First-principles data

compound & space group & case & method & remark & result \\
\hline
TS2 of the aqueous Si(OSiH3)(OH)2-OSiH3 + H2O reaction (Si–O cleavage, cluster model of SiO2) & - & 4 further explicit waters, in pure water, associative path; at this point: 2 H transfers & B3LYP-D4/C-PCM & - & Si-O distance (bond to the leaving group) 1.758 Å; magnitude of the imaginary frequency 438 cm-1 \\
amorphous HfO2 with 6.7 OH per nm² & - & band of the O-H stretch of weakly hydrogen-bonded OH bonded to two Hf (the lower in wavenumber of 2 such; one mode per cell) at the reacting site before the step O-H* + O-HfCl3* → (O)2HfCl2* + HCl (earlier: HfCl4 binds at O-H and loses Cl as HCl), 1.2 nm² cell & r²SCAN+rVV10 & such values missed their lab check in r2SCAN+rVV10; one small patch, and a learned potential made the glass; rough for a hydrogen-bonded group & anharmonic wavenumber (Morse estimate) 3469 cm-1 \\
abstraction saddle point of the gas-phase reaction HfI4 + SiCl3 → HfI3 + SiCl3I & - & doublet-state reaction & ωB97X-D3(BJ) & - & Hf-I distance (breaking bond) 2.68 Å; Hf-I Mayer bond order (breaking bond) 1.03; Si-I distance (forming bond) 2.64 Å; Si-I Mayer bond order (forming bond) 0.70 \\
Pca2_1 HfO2:(La,Y) with 3.12% La and 3.12% Y on the cation sublattice and 1.56% charge-compensating V_O on the O sublattice & - & cell and ions relaxed to zero stress, single Hf30LaYO63 SQS cell, single-domain state, 1 along the long axis, 3 along P measured from the fluorite phase & r²SCAN+rVV10 & not checked against measurements & piezoelectric constant e33 -1.49 C/m²; piezoelectric constant e31 -1.44 C/m²; piezoelectric constant e32 -1.58 C/m²; piezoelectric constant e15 -0.22 C/m²; piezoelectric constant e24 0.57 C/m² \\
wurtzite AlN & P6_3mc, hexagonal & H_i-Hf_Al pair, q = +1, S = 1/2, approximate Cs symmetry & HSE06 & this charge is never the stable one & net spin on all the Al atoms 0.06 electrons; net spin on all the H atoms 0.50 electrons; net spin on all the Hf atoms 0.02 electrons; net spin on all the N atoms 0.42 electrons \\
surface reaction CH3CH(CH3)OH_ads → CH3C(CH3)OH_ads + H_ads on Mo(110) with 4.5 × 10¹⁴ cm⁻² of preadsorbed N(CH3)2 & - & 1.12 nm² surface supercell & rev-vdW-DF2 & the layer rearranges into a higher form than its reference, and a lower one may exist & C-H distance in the transition state (breaking bond) 1.65 Å; magnitude of the transition state's imaginary frequency (rigid slab) 983 cm-1; net Bader charge on the adsorbate in the transition state -0.42 e; zero-point correction to the forward barrier -0.19 eV \\
amorphous HfO2 between TiN(001) electrodes & - & Ti atom (bonded to 6 N at 2.08 to 2.22 Å; bonded to the added N; in the electrode's outer plane) at interstitial N (2.2 Å into the amorphous HfO2 from the electrode's outer plane) in a stack & r²SCAN ΔSCF & atoms' shifts narrowly missed their lab check; one small model of the interface; the stack has a lower, rebuilt form; includes a wider rearrangement of the stack & core-level Ti 2p3/2 binding energy (from the Fermi level, calibrated to one measured line) 455.50 eV; core-level Ti 2p binding-energy shift (relative to the mean line inside the electrode without the defect) 0.32 eV \\
O-deficient site (V_O) with added N close to the a-HfO2/a-SiO2 interface & - & 1.2 Å into the a-HfO2 from interface 1 & HSE06 & one site in one model; the passivant doesn't stay bonded at the defect & net spin moment (charge state +5) 0.00 μB; length of the N atom's shortest bond, to O (charge state +5) 1.206 Å; intrinsic atomic orbital (IAO) charge of the N atom (charge state +5) 0.36 e \\
rutile SnO2 & P4_2/mnm, tetragonal & In_Sn-Al_Sn pair, charge -1, spin 1/2, about Cs symmetry, nucleus: Sn with 6 O at 2.06 to 2.10 Å, 3.56 Å from the atom with the most spin & DD-PBE0 on HSE06 geometries & - & net spin on the atom (in its Voronoi cell) -0.001 electrons \\
alpha-cristobalite SiO2 (101) surface carrying 4.9 × 10¹⁴ single silanols/cm² & - & band of the Si-O stretch of OH bonded to Si (mixed with the bend of OH bonded to Si; motion of the slab's own bonds; the lower in wavenumber of 2 such; one mode per cell) at the reacting site after the step O-H* + Hf(MeCp)2Me(OMe) → O-Hf(MeCp)Me(OMe)* + MeCpH, 1.6 nm² supercell & PBEsol & not checked against measurements; the product may have lower forms; rough, from few k-points & infrared intensity (per cell, summed over both in-plane directions) 80 km/mol \\
TaN & P-62m, hexagonal & V_Ta–I complex, symmetry-distinct Ta site of lowest energy, 3 I–N and 1 I–Ta contacts, vacancy creation included, I via conversion of HI to H2, elemental Ta reservoir & RPBE on rescaled r²SCAN geometries & not checked against measurements & solution energy (without zero-point energy) 7.94 eV; solution energy (with zero-point energy from r2SCAN) 7.96 eV \\
α-quartz GeO2 & P3121 & K migration by the interstitial mechanism, path: the lowest for long-range travel along one line, charge +1 & r2SCAN & not checked against measurements & lowest principal value of the saddle's elastic dipole less the ground state's orientation average (positive if it expands the crystal) -6.1 eV; middle principal value of the saddle's elastic dipole less the ground state's orientation average (positive if it expands the crystal) 1.2 eV; highest principal value of the saddle's elastic dipole less the ground state's orientation average (positive if it expands the crystal) 6.3 eV \\
dissociation of adsorbed RhCl3 into adsorbed RhCl2 and Cl on NH-precovered Rh(111) (7.9 NH per nm²) & - & 1.01 nm² cell & rev-vdW-DF2 & the layer rearranges into a higher form than its reference, and a lower one may exist & Rh-Cl distance in the transition state (breaking bond) 2.93 Å; magnitude of the transition state's imaginary frequency (rigid slab) 95 cm-1; net Bader charge on the adsorbate in the transition state -0.87 e; zero-point correction to the forward barrier -0.02 eV \\
rock-salt MgO with 2 Al for Mg and 2 Li for Mg in 16 formula units & - & lowest arrangement found, stress-free, space group P4/mmm, pseudocubic axes a ≤ b ≤ c & LDA & not checked against measurements & lattice constant a 4.095 Å; lattice constant b 4.135 Å; lattice constant c 4.135 Å; volume per formula unit 17.51 Å³ \\
non-crystalline In-Zn oxide of metal composition In:Zn = 1:2 & - & Zn atom (bonded to 4 O; 3.78 Å from the defect) at interstitial H (charge -1; as a hydroxyl; nearest metals Zn at 2.5 Å, Zn at 2.6 Å, Zn at 2.6 Å, In at 2.7 Å and In at 2.7 Å) & LAK on r²SCAN geometries & such values missed their lab check; a learned potential made the glass; it may ionize in a larger cell; metals trap two of the electrons, and in HSE06 such forms are almost never as stable as charge +1; includes a lasting rearrangement of the glass & quadrupole coupling C_Q of ⁶⁷Zn -14.6 MHz \\
otherwise H-covered Si(110) & - & reaction Ga(CH3)2* + H* → GaCH3* + CH4(g) (elimination from an adsorbed fragment; the group's CH3 leaves with the other site's H, and its Ga atom bonds to that site) at two bonded surface atoms (Si-Ga(CH3)2 and Si-H), 1.25 nm² cell & r²SCAN+rVV10 & not checked against measurements & activation barrier 2.02 eV; reverse barrier (from the adsorbed products) 1.20 eV \\